At the PBE0-1/3 level, Ga7P4As3 (R3m) (on the lattice of In7P4As3) shows a calculated lowest direct bandgap of 0.960 eV.
According to SCAN, C4H20Al4Cl2P2O6 (P-1) (remark: doubtful) has a direction-averaged hole mass mh (harmonic mean) of 2.472 m_e.
According to MACE-MPA-0 (machine-learned potential), D03 trimanganese silicide (+1% biaxial strain in the (001) plane) has a strain-induced change in total energy of 1.421 meV atom⁻¹ and a mean in-plane normal stress in the tension-positive convention of 2.082 GPa.
According to PET-OMat-S (machine-learned potential), copper nickel indium antimonide (CuNi2InSb) (P3m1) has a minimum optical phonon frequency ω_min at the Γ point (imaginary modes negative) of 88.56 cm^-1.
At the PET-OMat-S (machine-learned potential) level, MgAlAsSe (R3m) shows an average volume per atom of 25.2 Å³ per atom.
According to HSE06, niobium molybdenum oxide (Nb2MoO8) (Cmm2) (on the lattice of V2MoO8) has an average electron effective mass of 0.85 m_e.
At the TASK level, mercury aluminum bromide (HgAlBr4) (P-1) (remark: doubtful) shows an average electron effective mass of 2.84 m_e.
At the HSE06 level, magnesium hafnium zirconium nitride (Mg2HfZrN4) (P2/m) (-2% biaxial strain in the (001) plane) shows a calculated lowest direct bandgap of 1.947 eV, a direction-averaged hole mass mh (harmonic mean) of 0.466 m_e, a strain-induced change in total energy of 14.08 meV atom⁻¹ and a mean in-plane normal stress in the tension-positive convention of -10.36 GPa.
At the HSE06 level, Ag2HgSnSTe3 (Cc) shows a calculated lowest direct bandgap of 0.342 eV.
According to r2SCAN+D3(BJ), Hf3Br2Cl4 (P3m1) (-2.25% biaxial strain in the (0001) plane) has an average volume per atom of 21.4 Å³ per atom.
At the r2SCAN level, the Rh-Ni-Au compound RhNi6Au (P4/mmm) shows a net spin moment of 0.69 μ_B/atom.
At the PBEsol level, Mg6RuS6O2 (I4/mmm) shows a net spin moment of 0.13 μ_B/atom.
According to MACE-MPA-0 (machine-learned potential), vanadium ruthenium molybdenum nitride (VRu2MoN4) (P3m1) has a minimum optical phonon frequency ω_min at the Γ point (imaginary modes negative) of 51.21 cm^-1.
At the v2-sregTM level, neodymium vanadium oxide (NdVO3) (Pm-3m) shows an electronic density of states near the Fermi level (within about 0.2 eV) of 1.452 states/eV per atom and a spin polarisation of the electronic states near the Fermi level of 91.20 %.
At the TM level, VB (Pnma) (on the lattice of MnB) shows an electronic density of states near the Fermi level (within about 0.2 eV) of 0.220 states/eV per atom.
At the PBEsol0 level, the Be-Co-Ir-Al compound Be8CoIrAl2 (P-4m2) (-1% uniaxial strain along [100]) (remark: doubtful: the k-points may have missed a band edge, or a crossing of bands) shows a calculated lowest direct bandgap of 1.635 eV.